DFT results

DFT-r2SCAN run on double perovskite IrLuBa₂O₆, neutral vacant O site, calculated in a cell of 30 atoms finished: density of states within about 0.4 eV of the Fermi level = 0.285 states/eV per atom, spin polarisation near the Fermi level = -86.94 %, net spin moment of the cell = 6 μB, largest spin moment on one atom = 1.101 μB